Q: What does transition-state theory with Eckart tunneling on PBE0-D3(BJ)//ωB97X-D3(BJ) give for the gas-phase protolysis IrF6 + CH3C(O)OH → Ir(CH3C(O)O)F5 + HF (remark: the same calculation in ωB97M-V missed its lab check on rates; strong spin-orbit coupling is left out)?
A: The log10 of the rate constant in cm³ molecule⁻¹ s⁻¹ (100 °C, high-pressure limit) is -31.8, the log10 of the rate constant in cm³ molecule⁻¹ s⁻¹ (200 °C, high-pressure limit) is -27.7, the log10 of the rate constant in cm³ molecule⁻¹ s⁻¹ (300 °C, high-pressure limit) is -25.0 and the log10 of the rate constant in cm³ molecule⁻¹ s⁻¹ (400 °C, high-pressure limit) is -23.1.